1. CoTe (P63/mmc), at 1 GPa: DFT (PBEsol) mean atomic volume 16.6 A^3/atom
2. Mn6MgInC2 (#225), treated as non-magnetic: DFT-LDA N(E) within ~0.2 eV of EF 1.927 states/eV per atom